HSE12s run on ZrTi2MoZn2 (space group Cmmm), -3% uniaxial strain along [001] finished: N(E) within ~0.2 eV of EF = 0.678 states/eV per atom, strain energy Es = 5.977 meV per atom, uniaxial normal stress (compression negative) = -4.075 GPa
PBEsol run on ordered Mg0.125Cd0.75Zn0.125S (space group P-42m), at 1 GPa finished: electron band mass = 0.15 m₀
PET-OMat-S (machine-learned potential) run on B2 nickel titanium finished: relative energy E_rel (reference: P4/nmm structure) = -29.89 meV per atom
r²SCANh run on ScGa5B2N8 (space group P3m1), on the lattice of ScAl5B2N8 finished: calculated min. direct gap = 3.653 eV
rev-vdW-DF2 run on Hf3Ti2Se9Te (space group P3m1), -4.5% uniaxial strain along [11-20], other dimensions held finished: strain energy Es = 18.01 meV per atom, uniaxial normal stress (compression negative) = -5.402 GPa
LDA run on MnPtNiIn (space group F-43m), at 4 GPa finished: net magnetic moment μ = 1.01 μB per atom
r2SCAN run on ZrRh (space group Cmmm) finished: calculated band gap = 0.00 eV [experiment: ZrRh (phase not stated): band gap 0 eV (a metal, no gap)]
r2SCAN run on Sr4Ti3O10 (space group I4/mmm) finished: atomic volume = 12.7 A^3/atom